First-principles data

Within r²SCAN+rVV10, Ba5CrN5 (C2/m, no. 12) is found to have an electric field gradient (EFG) Vzz at chromium nuclei of 0.48 ×10²¹ V/m², an EFG asymmetry parameter η at the Cr site of 0.57, an abs(CQ) for Cr of 1.73 MHz and a highest ν_NQR(Cr) of 0.910 MHz.
TaFeIrGa (F-43m, no. 216) was studied in r2SCAN meta-GGA, where its λ_dip (reflectance) equals 460 nm and its reflectance at the dip equals 45 %.
Within r²SCAN+rVV10 shifted to the HSE06 gap, C4H12N2O13Si6 (C2/c) is found to have a photon energy at which the direct absorption coefficient reaches 1 μm⁻¹ of 7.20 eV, a theoretical E_onset − Eg of 0.39 eV, a photon energy at which the direct absorption coefficient reaches 10 μm⁻¹ of 9.06 eV, an absorption coefficient at 589 nm from direct transitions of 0.00 per μm and an ideal solar cell efficiency for a 0.5 μm thick absorber with direct absorption only of 0.0 %.
Within r²SCAN+rVV10, Tl2MnCr2Te6 (C2/m, no. 12) is found to have a first-neighbor distance r(Cr–Te) of 2.74 angstrom, a first-neighbor distance r(Mn–Te) of 2.75 angstrom and a first-neighbor distance r(Tl–Te) of 3.29 angstrom.
Within r²SCAN+rVV10, C12H6N4O2S2 (P2_1/c, no. 14) is found to have an average Bader charge of C of 0.32 e, an average Bader charge of H of 0.11 e, an average Bader charge of O of -1.13 e, an average Bader charge of N of -0.74 e and an average Bader charge of S of 0.33 e.
Mg2GaCr3S8 (R-3m) was studied in r2SCAN meta-GGA, where its average Bader charge of Mg equals 1.67 e, its average Bader charge of Ga equals 1.40 e, its average Bader charge of Cr equals 1.44 e and its average Bader charge of S equals -1.13 e.
Within r²SCAN shifted to the HSE06 gap+SOC, LiPaPN (P4/nmm, no. 129) is found to have a refractive index perpendicular to the c axis at 589 nm of 4.35 and a refractive index at 589 nm for light polarized along c of 4.47.
Li2HgZnCl6 (R3, no. 146) was studied in r2SCAN meta-GGA, where its ΔE_hull equals 51 meV/atom, its atomisation energy per atom equals 2.72 eV/atom, its ρ equals 3.95 g/cc and its formation enthalpy with spin-orbit coupling equals -1.430 eV/atom.
Rb2CdAsH (P2_1/m, no. 11) was studied in r²SCAN+rVV10, where its average Bader charge of Rb equals 0.75 e, its average Bader charge of Cd equals 0.32 e, its average Bader charge of As equals -1.26 e and its average Bader charge of H equals -0.55 e.
Within r²SCAN+rVV10, Sr2GaAsTe5 (Cmc2_1, no. 36) is found to have an abs(CQ) for As of 46.0 MHz and a highest ν_NQR(As) of 23.4 MHz.
Ba3PuSb2O9 (P-3m1, no. 164) was studied in HSE06 hybrid DFT, where its theoretical energy band gap equals 0.00 eV.
Within r2SCAN meta-GGA, YAgAu2Al2 (P-3m1, no. 164) is found to have a CIE L* of 80, a color coordinate a* of 8, a b* of 9 and a chroma (C*ab) of 12.
YbOBr (P4/nmm, no. 129) was studied in r²SCAN+rVV10 shifted to the HSE06 gap, where its refractive index in the long-wavelength limit equals 1.96, its high-frequency dielectric constant ε∞ equals 3.84, its n(589 nm) equals 2.01, its static electronic birefringence equals 0.150, its 589 nm birefringence equals 0.182 and its Abbe number (νd) equals 21.
Cs3AlTe3 (P2_1/c, no. 14) was studied in r²SCAN+SOC, where its valence-band spin splitting equals 0.00 meV, its valence-band spin-splitting constant equals 0.00 eV Å, its spin-splitting energy ΔE (CB) equals 0.00 meV and its spin-splitting parameter α of the conduction band equals 0.00 eV Å.
Within r2SCAN meta-GGA, Tl2MnTe3O12 (R-3m) is found to have an electric field gradient (EFG) Vzz at thallium nuclei of 0.60 ×10²¹ V/m², an EFG asymmetry parameter η at the Tl site of 0.00, an electric field gradient (EFG) Vzz at manganese nuclei of 1.48 ×10²¹ V/m², an EFG asymmetry parameter η at the Mn site of 0.00, an abs(CQ) for Mn of 11.8 MHz and a highest ν_NQR(Mn) of 3.55 MHz.
Within r2SCAN meta-GGA, La5Sc4Pt4 (I4/m, no. 87) is found to have a La 5d orbital occupancy per atom of 2.2, a mean energy of the filled lanthanum 5d states measured from the Fermi level of -1.71 eV, a La 4f orbital occupancy per atom of 0.2, a mean energy of the filled lanthanum 4f states measured from the Fermi level of -1.59 eV, a Sc 3d orbital occupancy per atom of 1.8 and a mean energy of the filled scandium 3d states measured from the Fermi level of -1.77 eV.